DFT results

Sc3AlN2 in P63/mmc, S substituting for N, 1 in 16 by PBEsol → density of states within about 0.4 eV of the Fermi energy 0.381 states/eV per atom
Na2CoS2 in Ibam by PBEsol → density of states within about 0.4 eV of the Fermi energy 0.638 states/eV per atom, spin polarisation of the electronic states near the Fermi level -45.94 %, largest local spin magnetic moment μ_spin 2.113 μ_B